Computed values

## tetragonal ZrNiGe [P4/nmm, tetragonal], (100) facet, 13.3-Å-thick slab
r2SCAN+rVV10 results
E_surf: 2.43 J m-2

## cubic VZn7 [Fm-3m, cubic], Hg dopant on a Zn site (next to 12 Zn), sublattice concentration 1/28
LDA results
remark: doubtful: it includes the strain energy of another functional's geometry
substitutional energy: 0.99 eV